First-principles data

Formula  Space group  Theory  net magnetic moment μ [Bohr magnetons per atom]
AlCuSbI  Pmm2  HSE06  0.00
Sn₂NiLi₂  I4₁/amd  r2SCAN  0.00